{"formula": "Hf2ZrTiSi4", "sg": "No. 6", "case": "biaxially strained by +1.5% in the (001) plane", "xc": "r2SCAN", "calculated electronic band gap [eV]": 0.0}
{"formula": "Li2GaAlO4", "sg": "No. 12", "xc": "PBEsol", "atomic volume [A^3/atom]": 9}
{"formula": "Pd2AgLi", "sg": "Fm-3m", "xc": "PET-OMat-S (machine-learned potential)", "softest optical mode frequency at q = 0 (negative if unstable) [1/cm]": 116.2}
{"formula": "Ni3Sb", "sg": "No. 194", "xc": "PET-OMAD-S (machine-learned potential)", "softest optical mode frequency at q = 0 (negative if unstable) [1/cm]": 106.1}
{"formula": "GaVC2", "sg": "No. 156", "case": "uniaxial strain ε = -0.75% along [0001]", "xc": "MACE-MPA-0+D3(BJ) (machine-learned potential)", "strain energy Es [meV atom⁻¹]": 0.365, "σ_uniaxial (tensile > 0) [GPa]": -1.317}
{"formula": "Hf3ZrO8", "sg": "No. 115", "case": "under 12 GPa pressure", "xc": "mBJ", "calculated smallest direct gap [eV]": 5.583}
{"formula": "WSbI", "sg": "No. 187", "case": "in the WAsI lattice", "xc": "LDA", "calculated electronic band gap [eV]": 0.0}
{"formula": "Cd5Zn2SSe6", "sg": "No. 160", "case": "biaxially strained by +4.5% in the (10-10) plane, cell otherwise fixed", "xc": "PBE", "directionally averaged hole effective mass (harmonic mean) [m₀]": 0.239}
{"formula": "lead zirconate titanate 50/50 (Pb2ZrTiO6)", "sg": "No. 38", "xc": "PBEsol", "a-axis lattice constant [Å]": 4.021, "cell length b [Å]": 8.008, "c [Å]": 8.366, "mass per unit volume [g/cm^3]": 8.007, "average distance from each atom to its closest neighbor [Å]": 2.039, "shortest Zr–X distance (X in the first shell) [Å]": 1.979}
{"formula": "Ga5P2As2Sb", "sg": "No. 119", "case": "in the In5P2As2Sb lattice", "xc": "PBEsol", "average distance from each atom to its closest neighbor [Å]": 2.616, "average of the 4 shortest interatomic distances from the Ga site [Å]": 2.639}
{"formula": "ZnCuIn4O8", "sg": "No. 216", "xc": "MACE-MPA-0 (machine-learned potential)", "Voigt–Reuss–Hill shear modulus [GPa]": 50.37, "Hill-averaged Young's modulus [GPa]": 132.9, "elastic tensor component C11 [GPa]": 172.4, "elastic tensor component C12 [GPa]": 97.37, "elastic tensor component C44 [GPa]": 61.34, "VRH Poisson's ratio": 0.319}
{"formula": "Mg3ZnO4", "sg": "R-3m", "xc": "PBEsol", "compression modulus [GPa]": 167}